crystal, symmetry, theory, result
RbOH·H2O, Cmc21, optB86b-vdW, volumetric mass density 2.91 g/cm³; signed distance to the hull of all other phases (positive above) -24 meV/atom
TaON, C2/m, r²SCAN+rVV10, volumetric mass density 8.73 g/cm³; signed distance to the hull of all other phases (positive above) 78 meV/atom; cohesion energy 7.49 eV atom⁻¹